{"formula": "bismuth indate (BiInO3)", "sg": "Pnma, No. 62", "case": "(001) surface, 8.4 Å slab", "xc": "hybrid DFT (HSE06)", "electron affinity (EA) [eV]": 2.39}
{"formula": "La2Ir4Sn3Ge", "sg": "P-4m2, No. 115", "case": "neutral Vac_{Ir} (site 3 of 3), relative to the pure elements, supercell of 30 atoms", "xc": "DFT-PBEsol", "defect formation enthalpy ΔHf [eV]": 0.54}
{"formula": "Sc4Sb4Se3S", "sg": "I4mm, No. 107", "xc": "DFT-PBEsol", "heat of formation [eV/atom]": -1.09}
{"formula": "SrPtAs", "sg": "P-6m2, No. 187", "case": "(11-20) surface, 4.3 Å slab", "xc": "DFT (r2SCAN)", "remark": "doubtful", "near-Fermi-level density of states (DOS, window half-width ≈ 0.2 eV) [states/eV per atom]": 0.735}
{"formula": "TiAu9", "sg": "C2/m, No. 12", "case": "neutral Vac_{Au} (site 1 of 5), supercell of 30 atoms", "xc": "DFT (r2SCAN)", "average outward movement of the atoms coordinating the defect site [Å]": -0.048, "maximum host-atom displacement [Å]": 0.072}
{"formula": "La2Ir4GeAs3", "sg": "P-4m2, No. 115", "case": "neutral Ge_{As} (5-fold site), relative to the pure elements, supercell of 30 atoms", "xc": "DFT (r2SCAN)", "defect formation enthalpy ΔHf [eV]": -0.08}
{"formula": "Cr4AlTe8", "sg": "F-43m, No. 216", "case": "(001) surface, 11.1 Å slab", "xc": "DFT (r2SCAN)", "surface energy [J/m²]": 0.26}
{"formula": "Ti6CoCu", "sg": "I4/mmm, No. 139", "case": "(100) surface, 10.5 Å slab", "xc": "DFT (r2SCAN)", "near-Fermi-level density of states (DOS, window half-width ≈ 0.2 eV) [states/eV per atom]": 1.122}
{"formula": "Rb2NaRhBr6", "case": "(10-10) slab, around 13 Å in thickness, indices relative to the ordered structure's axes", "xc": "sX-LDA", "computed direct gap Eg,dir [eV]": 3.138}
{"formula": "cubic strontium titanate", "sg": "Pm-3m, No. 221", "case": "Ir_{Ti}, 1 out of 8", "xc": "r²SCAN+rVV10", "net μ_spin per cell [μ_B]": 1, "maximum local spin moment [μ_B]": 0.517}
{"formula": "NbCuAl", "sg": "I4mm", "case": "(110) surface, 12.2 Å film", "xc": "r²SCAN+SOC", "near-Fermi-level density of states (DOS, window half-width ≈ 0.2 eV) [states/eV per atom]": 0.483}
{"formula": "Fe2Ni5", "sg": "R-3m, No. 166", "case": "(11-20) surface, 3.7 Å slab", "xc": "DFT-PBEsol", "near-Fermi-level density of states (DOS, window half-width ≈ 0.2 eV) [states/eV per atom]": 1.355, "spin polarization near EF [%]": -76.26, "maximum local spin moment [μ_B]": 2.912}